{"compound": "clean Cu(111) surface", "system": "bis(ethylcyclopentadienyl)ruthenium adsorbed on a full inhibitor layer of 1,3-diisopropylimidazol-2-ylidene (bound by IiPr → IiPr*; 1.3 per nm²), 1.48 nm² cell", "method": "rev-vdW-DF2//r2SCAN+rVV10", "remark": "not checked against measurements", "energy of molecular adsorption, with negative values meaning bound [eV]": -0.68}